With MACE-MPA-0 (machine-learned potential), we obtain for Sr₄TiRuO₈ (strontium titanium ruthenium oxide) in Cmmm, #65 a ΔHf of -2.71 eV per atom.